First-principles data

crystal & symmetry & method & volume [Å³/atom] \\
\hline
AcP (actinium phosphide) & P6$_3$/mmc & r2SCAN meta-GGA & 31.3 \\
CdZnTe2 & Pna21 & HSE06+D3 & 30.4 \\